ωB97M-V//ωB97X-D3(BJ) run on HfBr3⁺ + Cl dissociation pathway of isolated HfClBr3⁺ (remark: not checked against measurements) finished: reaction energy for dissociation at 0 K = 2.32 eV
ωB97M-V//ωB97X-D3(BJ) run on gas-phase dissociation GaMe(NH2)2⁺ → Ga(NH2)2⁺ + CH3 (remark: not checked against measurements) finished: reaction energy for dissociation at 0 K = 1.30 eV
ωB97M-V//ωB97X-D3(BJ) run on gas-phase dissociation ZrCp(NMe2)3⁻ → ZrCp(NMe2)2⁻ + NMe2 (remark: not checked against measurements; a ground state's spin is unsure; the ion is at best metastable) finished: reaction energy for dissociation at 0 K = 3.37 eV
ωB97M-V//ωB97X-D3(BJ) run on the gas-phase dissociation InMe2(NHtBu)⁺ → InMe(NHtBu) + CH3⁺ (remark: not checked against measurements) finished: reaction energy for dissociation at 0 K = 5.28 eV
ωB97M-V//ωB97X-D3(BJ) run on loss of Cl⁻ from gaseous PdOCl⁻ to give PdO (remark: not checked against measurements) finished: reaction energy for dissociation at 0 K = 2.57 eV
ωB97M-V//ωB97X-D3(BJ) run on gas-phase dissociation GaCl(OEt)⁺ → Ga(OEt) + Cl⁺ (remark: not checked against measurements) finished: reaction energy for dissociation at 0 K = 7.55 eV
ωB97M-V//ωB97X-D3(BJ) run on gas-phase dissociation HfH(NMe2)⁻ → HfH⁻ + NMe2 (remark: not checked against measurements) finished: reaction energy for dissociation at 0 K = 3.94 eV
ωB97M-V//ωB97X-D3(BJ) run on reaction HOCH2CH2OH⁺(g) → CH2CH2OH(g) + OH⁺(g), parent molecule: ethylene glycol (remark: not checked against measurements) finished: reaction energy for dissociation at 0 K = 7.52 eV
ωB97M-V//ωB97X-D3(BJ) run on CHCl2I⁺ → I⁺ + CHCl2 in the gas phase (remark: not checked against measurements) finished: reaction energy for dissociation at 0 K = 2.38 eV
ωB97M-V//ωB97X-D3(BJ) run on gas-phase dissociation Si(CF3)2⁺ (rearranged) → Si(CF3)⁺ (rearranged) + CF3 (remark: not checked against measurements) finished: reaction energy for dissociation at 0 K = 1.58 eV
ωB97M-V//ωB97X-D3(BJ) run on gas-phase dissociation Ti(NEt2)⁺ (rearranged) → Ti + NEt2⁺ (rearranged) (remark: not checked against measurements; a ground state's spin is unsure) finished: reaction energy for dissociation at 0 K = 2.29 eV
ωB97M-V//ωB97X-D3(BJ) run on gas-phase dissociation Si(iPr)F3⁺ → Si(iPr)F2⁺ + F (remark: not checked against measurements) finished: reaction energy for dissociation at 0 K = 4.07 eV
ωB97M-V//ωB97X-D3(BJ) run on gas-phase dissociation TaF5(PMe3)⁺ (in loosely held pieces) → TaF4(PMe3) + F⁺ (remark: not checked against measurements) finished: reaction energy for dissociation at 0 K = 14.89 eV
ωB97M-V//ωB97X-D3(BJ) run on gas-phase dissociation MeCH=NH⁺ → CH3CNH⁺ + H, parent molecule: ethanimine (remark: not checked against measurements) finished: reaction energy for dissociation at 0 K = 0.82 eV
ωB97M-V//ωB97X-D3(BJ) run on reaction RuF(CO)4⁺(g) → RuF(CO)3(g) + CO⁺(g) (remark: not checked against measurements) finished: reaction energy for dissociation at 0 K = 7.58 eV
ωB97M-V//ωB97X-D3(BJ) run on the gas-phase dissociation SiHF2I⁺ → SiHF2⁺ + I (remark: not checked against measurements) finished: reaction energy for dissociation at 0 K = 1.66 eV
ωB97M-V//ωB97X-D3(BJ) run on gas-phase unimolecular decomposition of the La(NH2)2 cation to the La(NH2) cation and neutral NH2 (remark: not checked against measurements) finished: reaction energy for dissociation at 0 K = 4.30 eV
ωB97M-V//ωB97X-D3(BJ) run on TiFCl3⁺ → Cl⁺ + TiFCl2 in the gas phase (remark: not checked against measurements) finished: reaction energy for dissociation at 0 K = 5.21 eV
ωB97M-V//ωB97X-D3(BJ) run on gas-phase dissociation AsH2(iPr)⁺ → AsH2 + iPr⁺ (remark: not checked against measurements) finished: reaction energy for dissociation at 0 K = 1.03 eV
ωB97M-V//ωB97X-D3(BJ) run on loss of Cl⁻ from gaseous BClI⁻ to give BI (remark: not checked against measurements) finished: reaction energy for dissociation at 0 K = 1.85 eV
ωB97M-V//ωB97X-D3(BJ) run on the gas-phase dissociation InHFCl⁺ → InHF + Cl⁺ (remark: not checked against measurements) finished: reaction energy for dissociation at 0 K = 5.95 eV
ωB97M-V//ωB97X-D3(BJ) run on gas-phase dissociation InMe2(tBu)⁺ → InMe(tBu)⁺ + CH3 (remark: not checked against measurements) finished: reaction energy for dissociation at 0 K = 1.31 eV
ωB97M-V//ωB97X-D3(BJ) run on the gas-phase dissociation n-C3F7I⁻ → CF3CF2CFI + F⁻, parent molecule: heptafluoro-1-iodopropane (remark: not checked against measurements) finished: reaction energy for dissociation at 0 K = 2.96 eV
ωB97M-V//ωB97X-D3(BJ) run on the gas-phase dissociation Zn(NCO)2⁻ → Zn(NCO)⁻ + NCO (remark: not checked against measurements) finished: reaction energy for dissociation at 0 K = 3.40 eV